Simulation summary

Calculations on trigonal P2RuV (space group P-3m1) with r²SCAN yield a magnetic moment of 0.00 μB per atom.